Calculated properties

* tetragonal AgCu2SbTe4 (I-42m): GGA-PBEsol (remark: without LO-TO splitting) top optical phonon 185 cm⁻¹